Task: estimate the r²SCAN result for H trapped at a vacancy of C in CZr [#225] (H coordinated by 6 Zr).
Answer: shortest H-Zr interatomic distance 2.47 Å and H offset from the closest perfect-lattice C position (a vacancy) 0.00 Å